DFT results

A sheet of In6Se5S (-2.4% biaxial strain in its plane) was studied in HSE06@PBE (remark: doubtful), where its ionization energy equals 6.68 eV.